DFT results

crystal & space group & case & theory & remark & result \\
\hline
Si & - & Te at a substitutional site complexed with S at a substitutional site, charge +1, spin 1/2, about Cs symmetry, nucleus: S with 3 Si at 2.29 to 2.31 Å, part of the defect, 2.31 Å from the atom with the most spin & HSE & probably depends on the cell's size; sensitive to the k-mesh; the isotropic part lacks core polarization & ³³S A-tensor eigenvalue with the smallest absolute value 144 MHz; sulfur-33 hyperfine interaction principal value of second-largest magnitude 144 MHz; largest-magnitude principal value of the ³³S hyperfine tensor 150 MHz \\
amorphous mixed oxide of indium, gallium and zinc in the atomic proportions 3:1:2 & - & In atom (with a share of the trapped electrons; neighbours O at 2.15, 2.16, 2.22 and 2.22 Å; nearest metal In at 2.73 Å; 2.15 Å from the defect) at an O vacancy holding one H (charge -1; as H on metal; the missing O was bonded to 3 In and 1 Ga; nearest metals In at 2.0 Å, Ga at 2.1 Å, In at 2.2 Å, In at 2.2 Å and Zn at 3.3 Å) & r²SCAN & a learned potential made the glass; it may ionize in a larger cell; metals trap two of the electrons, and in HSE06 such forms are almost never as stable as charge +1 & excess s-electron population in the atomic sphere over that of the same atom in the absence of the defect 0.12 \\
amorphous mixed oxide of indium, gallium and zinc in the atomic proportions 3:1:1 & - & In atom (with a share of the trapped electrons; neighbours O at 2.11, 2.16, 2.16 and 2.20 Å; nearest metal Zn at 2.58 Å; 2.67 Å from the defect) at interstitial H (charge -1; as a hydroxyl; nearest metals Ga at 2.5 Å, In at 2.6 Å, In at 2.7 Å, Zn at 2.8 Å and In at 2.8 Å) & r²SCAN & a learned potential made the glass; it may ionize in a larger cell; metals trap two of the electrons, and in HSE06 such forms are almost never as stable as charge +1 & excess s-electron population in the atomic sphere over that of the same atom in the absence of the defect 0.14 \\
gaseous NbCl5(SMe2)⁺ & - & doublet, in loosely held pieces, cation of: pentachloro(dimethyl sulfide)niobium & ωB97X-D3(BJ) & DFT may falsely share the charge between the ion's pieces & smallest Nb–Cl separation 2.222 Å; niobium–sulfur distance 4.026 Å \\
CdSe & P6$_{3}$mc & Cu on Cd's site at the I2 stacking fault on (0001), net charge -1, measured from its energy in the bulk on whichever side of the polar fault is lower in energy & r2SCAN (VASP) & not checked against measurements; uncertain by about 0.01 eV from the potential step across the fault & segregation energy in a cubic-stacked layer 0.4 Å from the fault centre towards the cation face 0.003 eV; E$_{site}$ (cubic stacking, 3.1 Å from the fault midplane toward the anion face) 0.030 eV; site energy at 4.0 Å from the fault center toward the cation face (hexagonal stacking) -0.004 eV; site energy at 11.1 Å from the fault center toward the cation face (hexagonal stacking) 0.000 eV \\
Mo(110), with half a layer of O in threefold hollows (2×1) & - & surface Mo atom (bonded to O and 10 Mo, and to C of the adsorbate; 1.1 Å below the adsorbate-free surface's top heavy atom; one of 2 alike) beside the adsorbed product of the step InMe3 → InMe2* + Me*, coverage 0.89 per nm² & PBEsol ΔSCF on r2SCAN+rVV10 geometries & its lab check passed, but had no case like this; the product may have lower forms & binding energy of the Mo 3d5/2 photoemission line (zero at the Fermi level, calibrated using one measured line) 228.06 eV; Mo 3d5/2 binding energy shift relative to the substrate peak 0.17 eV \\
anatase TiO$_{2}$ & I4$_{1}$/amd & Co substitutional on Ti, spin state with total moment 3 μB for defect charge 0 and 4 μB for defect charge -1, metastable form of the defect at charge 0 & r²SCAN & the same atoms are lower as another defect; a lower electronic state was found; the host also self-traps holes; such energies were too low in their lab check & vertical photoionisation energy for hole release from charge state 0 1.86 eV \\
single-layer MoS$_{2}$ in which S has been replaced by F at a density of 1.4 per square nanometre & - & recoil ejection of MoF from the surface, outward-normal kick to the whole MoF group incl. shared ligands, 5 Mo-S and 2 F-Mo bonds to the surface, Mo 1.58 Å below the highest atom, 1.40 nm² cell, 0 K, one trajectory, 15.72 eV recoil & r2SCAN molecular dynamics & - & net spin moment inside the atomic spheres of the MoF at 10.24 fs 0.00 μB; net spin moment inside the atomic spheres of the MoF at 22.61 fs 1.23 μB; net spin moment inside the atomic spheres of the MoF at 40.31 fs 2.38 μB; net spin moment inside the atomic spheres of the MoF at 54.83 fs 2.64 μB; net spin moment inside the atomic spheres of the MoF at 73.6 fs 2.74 μB; net spin moment inside the atomic spheres of the MoF at 91.1 fs 2.59 μB \\
hydroxylated β-Ga$_{2}$O$_{3}$(010) at a terminal OH coverage of 5.8 nm⁻² and a bridging OH coverage of 5.8 nm⁻² & - & Ga atom (in C4H10GaO; bonded to O and C, and to 2 O of the surface) of the adsorbed product of the step O-GaEt2* + N2O → O-GaEt(OEt)* + N2 (earlier: GaEt3 binds at O-H and loses Et as C2H6), 0.73 nm⁻² coverage & r2SCAN ΔSCF on r2SCAN+rVV10 geometries & its lab check passed, but had no case like this; its calibration, in a metal, may not carry over; the product may have lower forms & Ga 2p3/2 BE (vs. E$_{vac}$ of the adsorbate-free surface, one-point calibration to experiment) 1122.92 eV \\
slab model of the orthorhombic Pca21 HfO$_{2}$ (111) surface (free-standing, 10 cation layers) & - & polar axis: c, adsorbates: none & LDA on r2SCAN+rVV10 geometries & not checked against measurements & energy of the parent bulk crystal relative to the bulk monoclinic (P21/c) phase 48.6 meV per cation; vacuum level difference between the polar faces (positive minus negative) -4.21 eV \\
MoSi2 & I4/mmm & free-standing 1.19 nm thick (101) film, 12 atomic layers, both faces Si-terminated and cut 0.99 Å above the next Mo layer, with 7.4 O atoms/nm² adsorbed in an ordered layer on the top face, 300 K, current along [1-1-1] & r²SCAN & not checked against measurements & G$_{ball}$/W (ΔE$_{F}$ = -0.2 eV) 7.03 G₀/nm; G$_{ball}$/W (ΔE$_{F}$ = -0.1 eV) 6.16 G₀/nm; G$_{ball}$/W (ΔE$_{F}$ = +0.1 eV) 4.18 G₀/nm; G$_{ball}$/W (ΔE$_{F}$ = +0.2 eV) 3.87 G₀/nm \\
dissociation of adsorbed CH$_{2}$ into CH* and H* on Al-terminated Ni$_{2}$Al$_{3}$(10$\bar{1}$1) & - & - & harmonic transition-state theory on RPBE//rev-vdW-DF2 & - & log₁₀ of the forward rate constant k$_{f}$ (s⁻¹) at 200 °C -0.3; log₁₀ of the forward rate constant k$_{f}$ (s⁻¹) at 300 °C 2.1; log₁₀ of the forward rate constant k$_{f}$ (s⁻¹) at 400 °C 3.7; log10 of the reverse rate constant in s⁻¹ at 300 °C, per site at unit coverages -2.7 \\
HfZrO4 & Pc & Al on Hf's site next to Ta on Hf's site, polar orthorhombic phase, Hf and Zr in alternate (001) planes, charge +1, spin 1/2, about C1 symmetry, nucleus: Ta with 7 O at 1.92 to 2.28 Å, part of the defect, 4.18 Å from the atom with the most spin & PBEsol on HSE06 geometries & transition-metal guests' couplings missed their lab check; the isotropic part lacks core polarization & axial component b of the ¹⁸¹Ta hyperfine tensor (A∥ = A$_{iso}$ + 2b) 0.49 MHz \\
amorphous mixed oxide of indium, gallium and zinc in the atomic proportions 4:1:1 & - & Zn atom (bonded to 4 O; 2.12 Å from the defect) at an O vacancy holding one H (charge +1; as H on metal; the missing O was bonded to 2 In, 1 Ga and 1 Zn; nearest metals Ga at 1.6 Å, Zn at 2.1 Å, In at 2.4 Å, In at 2.5 Å and Ga at 3.2 Å) & HSE06 on r2SCAN geometries & such values missed their lab check; a learned potential made the glass & ⁶⁷Zn quadrupolar coupling constant C_Q -30.8 MHz \\
oxygen vacancy near the GeO$_{2}$/Ge(001) interface & - & 1.9 Å into the amorphous GeO2 from interface 1, total charge 0, reaction: Ge-Ge + HF → Ge-F + H-Ge & HISS + transition-state theory with a kT/h prefactor & one path at one site in one model; not checked against measurements & base-10 logarithm of the zero-point-corrected forward rate in s⁻¹ at 125 °C -10.8; base-10 logarithm of the zero-point-corrected forward rate in s⁻¹ at 400 °C -0.9 \\
GaAs & - & Ga-on-As antisite defect complexed with a Cu substitutional on Ga, charge -2, atom: Ga with 3 Ga at 2.40 Å and 1 Cu at 2.66 Å, part of the defect & PBEsol ΔSCF on r2SCAN geometries & such values missed their lab check, which had only other elements; one k-point can split like atoms by about 0.3 eV; less sure, as charge may have moved towards the hole & Ga 2p core-level shift relative to the perfect crystal -1.32 eV \\
AlN & - & Zr substitutional on Al complexed with a Zn substitutional on Al, charge +1, spin 1/2, about Cs symmetry, nucleus: N with 3 Al at 1.85 to 1.88 Å and 1 Zn at 1.96 Å, 3.3 Å from the atom with the most spin, mean of 2 alike & PBEsol on HSE06 geometries & - & ¹⁴N Fermi contact hyperfine constant 1.55 MHz; ¹⁴N anisotropic hyperfine constant b (A∥ = a + 2b) 3.19 MHz; ¹⁴N nuclear quadrupole coupling constant 1.07 MHz; site spin magnetisation (Voronoi-cell integration) 0.063 electrons \\
vapor-phase conversion of TiF$_{4}$ and SiCl(CH$_{3}$)$_{3}$ into TiClF$_{3}$ and SiF(CH$_{3}$)$_{3}$ by exchange of ligands & - & - & ωB97X-D3(BJ) & - & first reactant's reacting Ti–F bond length 1.74 Å; Mayer bond order in reactant 1 of the Ti–F bond involved in the reaction 0.98; Ti partial charge in the first reactant (Hirshfeld scheme) 0.84 e; r(Si-Cl) for the reacting bond of reactant 2 2.08 Å; MBO of the reacting Si–Cl bond in reactant 2 1.09; q$_{Hirshfeld}$(Si) in reactant 2 0.39 e \\
monoclinic ZrO$_{2}$ & P2$_{1}$/c & F substitutional on O complexed with a C substitutional on O, charge 0, spin 1/2, on the O site with 4 Zr at a mean 2.21 Å and the O site with 3 Zr at a mean 2.09 Å, about C1 symmetry, nucleus: Zr with 6 O at 2.07 to 2.33 Å and 1 C at 2.20 Å, 2.2 Å from the atom with the most spin & DD-PBE0 on HSE06 geometries & this charge is never the stable one; the sign means little, as η is near 1 & ⁹¹Zr quadrupole coupling constant C$_{Q}$ -31.5 MHz \\
wurtzite-type Al$_{0.67}$Sc$_{0.33}$N(0001) capacitor with Ti-terminated TiN(111) electrodes at zero bias & - & 8 cation planes thick, ordered alloy with zigzag chains of the rarer cation, rock-salt TiN strained to fit the film, abrupt single-domain model, with Pt in place of the metal of the electrode's first plane at its top interface, at the top electrode & PBEsol on r2SCAN+rVV10 geometries & the same calculation in r2SCAN+rVV10 missed its lab check; the electrode is strained by up to 5.6%; an electrode reconstructed; includes any change in the interface's bonding & electron barrier with polarization pointing away from the electrode minus that with it pointing toward the electrode -0.58 eV \\
V2N & P-31m & Si on V's site, rich limits set by the pure elements or spontaneous vacancies, ignoring other compounds & RPBE on r2SCAN geometries & not checked against measurements & heat of solution of bulk silicon at the V-rich limit 2.47 eV; heat of solution of bulk silicon at the N-rich limit 1.20 eV \\
Re adatom on Rh(110) & - & - & GGA-PBEsol & the adatom is metastable, as it's lower once it enters or rearranges the surface & energy change on swapping places with a surface atom -0.980 eV \\
clean iridium (111) surface & - & ordered monolayer of the phosphonic acid C8H19O3P (R-PO(OH)2 → RPO3* + H2, R = octyl), Γ = 3.93 molecules nm⁻², 1/cell & optB88-vdW on rev-vdW-DF2 geometries & this kind of calculation missed its lab check; such changes were mostly too negative; noisy by about 0.05 eV & work function shift relative to the uncoated surface -1.65 eV \\
Li/Ta co-doped rocksalt GaN with 8.33% Li and 8.33% Ta on the cation sites & - & zero stress, one Ga$_{40}$Li$_{4}$Ta$_{4}$N$_{48}$ special quasirandom structure (SQS) & r2SCAN+rVV10 & - & cell volume per cation 19.05 Å3 \\